- gaseous WOCl4(NHMe2), name: tetrachloro(dimethylamine)oxotungsten: ωB97X-D3(BJ) zero point energy (ZPE) 2.890 eV